{"formula": "zinc tungsten oxide (Zn2WO4)", "sg": "C2/c", "case": "(001) slab, 6.5 Å thick film", "xc": "r2SCAN", "remark": "doubtful: the cells may differ in a second way, such as a distortion that only some of them made, so their differences needn't come from the stated change", "theoretical bandgap energy [eV]": 1.85}
{"formula": "potassium rhodium telluride (KRhTe2)", "sg": "P-3m1", "case": "(10-10) slab, 10.6 Å thick film", "xc": "r2SCAN", "ionisation energy [eV]": 4.15}
{"formula": "lanthanum platinum zinc silicide (LaPt2ZnSi)", "sg": "P4/nmm", "xc": "r2SCAN", "average volume per atom [Å³/atom]": 18.8}
{"formula": "Li3NbO4 (lithium orthoniobate)", "sg": "I-43m", "xc": "PBE0", "theoretical largest energy gap near the Fermi level [eV]": 6.395, "theoretical occupied-unoccupied gap [eV]": 6.395}
{"formula": "Pb4 S1 Te3", "sg": "C2/m", "xc": "PBEsol", "average volume per atom [Å³/atom]": 31.1}
{"formula": "S1 Sb5 Sr8", "sg": "I-4", "case": "neutral Sr_i, 28-site supercell, all Δμ = 0 relative to the elemental phases", "xc": "HSE06", "remark": "doubtful: it includes the strain energy of another functional's geometry", "defect formation energy [eV]": -0.46}
{"formula": "BaCaPb", "sg": "Pnma", "case": "Bi substituting for Pb, 1 in 8", "xc": "vdW-DF2", "theoretical largest energy gap near the Fermi level [eV]": 0.277, "theoretical occupied-unoccupied gap [eV]": 0.000}
{"formula": "yttrium scandium indium nitride (Y2Sc4InN7)", "sg": "R-3m", "case": "Cd_Sc (site 2 of 2), 1-in-12 replacement", "xc": "r2SCAN", "theoretical largest energy gap near the Fermi level [eV]": 1.142, "theoretical occupied-unoccupied gap [eV]": 0.000}
{"formula": "B20 PtAl", "sg": "P213", "case": "Si_Pt, dopant: Si, 3.12%", "xc": "HSE06", "mean density of states in a window of roughly ±0.4 eV centred on EF [states/eV per atom]": 0.119}
{"formula": "Al3 As4 Ga5 Sb4", "sg": "Cm", "xc": "PBEsol+D3(BJ)", "theoretical occupied-unoccupied gap [eV]": 0.062}
{"formula": "NaPSe3", "sg": "P-1", "case": "(100) surface, 17.6 Å film", "xc": "r2SCAN", "ionisation energy [eV]": 5.80}
{"formula": "Ti2VMo2 intermetallic", "sg": "R-3m", "case": "(0001) slab, 18.0 Å thick film", "xc": "r2SCAN+SOC", "theoretical bandgap energy [eV]": 0.00}